formula  symmetry  functional  result
ZrO2  Pnma  DFT (r2SCAN)  average Zr Bader charge 2.68 e; average O Bader charge -1.34 e
Ti5P3O  No. 193  DFT (r2SCAN)  average Ti Bader charge 1.35 e; average P Bader charge -1.79 e; average O Bader charge -1.40 e
Ca2Mg4Zn3  No. 12  DFT (r2SCAN)  average Ca Bader charge 1.30 e; average Zn Bader charge -1.48 e
La2Pd5Sn2  P4/mmm  DFT (r2SCAN)  average La Bader charge 1.58 e; average Pd Bader charge -0.64 e; average Sn Bader charge 0.03 e
ternary skutterudite Rh2Ge3S3  No. 148  DFT (r2SCAN)  average Rh Bader charge -0.10 e; average Ge Bader charge 0.77 e; average S Bader charge -0.70 e
RbAuH2F8  C2/m  r2SCAN+rVV10  average Rb Bader charge 0.94 e; average Au Bader charge 2.21 e; average H Bader charge 0.75 e; average F Bader charge -0.58 e
TlPaOS2  No. 123  DFT (r2SCAN)  average Tl Bader charge 0.65 e; average Pa Bader charge 2.65 e; average O Bader charge -1.16 e; average S Bader charge -1.07 e
Mo3As7  No. 229  DFT (r2SCAN)  average Mo Bader charge 0.77 e; average As Bader charge -0.33 e